Formula; Symmetry; Case; Functional; Result; measured
gallium niobate; F-43m; -; BLYP; lowest q = 0 optical phonon frequency ν_opt (minus sign if imaginary) 39.75 cm⁻¹; -
IGZO; R3m; -1% equibiaxial strain in (0001); vdW-DF-C09; theoretical band gap Eg 1.17 eV; unstrained InGaZnO4 (phase not stated): band gap = 3.4 eV
Au2Cu2SnSb; I4mm; under biaxial strain of +2% in the (001) plane, other dimensions fixed; r2SCAN meta-GGA; lowest q = 0 optical phonon frequency ν_opt (minus sign if imaginary) -31.50 cm⁻¹; -
ordered Mg0.75Zn0.25Cl2; C2; -; DFT (PBEsol); bulk modulus K 4 GPa; -
ordered CoSn0.25Si1.75; P-43m; -; r2SCAN meta-GGA; V/N 13.4 Å³ per atom; -
In4P3Bi; Amm2; -; SOGGA; V/N 27.9 Å³ per atom; -
Zr4Ta4CuAu3; I4mm; -; r2SCAN meta-GGA; "theoretical density 12.83 g/cc; ⟨dNN⟩ 2.842 Å; lattice constant a 4.875 Å; lattice parameter c 18.98 Å; average nearest-neighbor distance at the 14-coordinate Cu site 3.064 Å"; -
Ag2ZnPbS4; I-42m; under 3 GPa pressure; DFT (PBEsol); lowest q = 0 optical phonon frequency ν_opt (minus sign if imaginary) 34.69 cm⁻¹; -
RbK4AgO2Te; P4/mmm; -; DFT (PBEsol); "average high-frequency dielectric constant 3.466; long-wavelength refractive index n∞ averaged over polarisation directions 1.862"; -
LiSrP; P4/nmm; -; PET-MAD-S 1.6 (machine-learned potential); "VRH shear modulus G 29.03 GPa; Young's modulus (Voigt–Reuss–Hill average) 71.86 GPa; C11 95.72 GPa; C12 20.61 GPa; C13 31.97 GPa; C33 57.32 GPa"; -
Pt3Al; Pm-3m; -3.6% biaxial strain in the (001) plane; HSE06 hybrid DFT; lowest q = 0 optical phonon frequency ν_opt (minus sign if imaginary) 104.0 cm⁻¹; -
trimanganese silicide; Pm-3m; with the lattice vectors of Mn3Ge; PBEsol+DMFT; "largest long-lived d-shell local moment in the paramagnetic state 2.813 μB; maximum equal-time d-shell moment 3.187 μB"; -
gallium phosphide; P63/mmc; under 2 GPa pressure; HSE12s; theoretical band gap Eg 0.00 eV; GaP (phase not stated) at ambient pressure: band gap = 2.24 eV (indirect, fundamental absorption edge)
Ag2PbSnCl6; R3; -; PET-MAD-S 1.6 (machine-learned potential); lowest q = 0 optical phonon frequency ν_opt (minus sign if imaginary) 30.71 cm⁻¹; -
V3PtB4; Pmmm; -; PET-OMat-S (machine-learned potential); ΔEf -0.70 eV per atom; -
magnesium indium sulfide; P-42m; -; r2SCAN meta-GGA; lowest q = 0 optical phonon frequency ν_opt (minus sign if imaginary) 67.64 cm⁻¹; -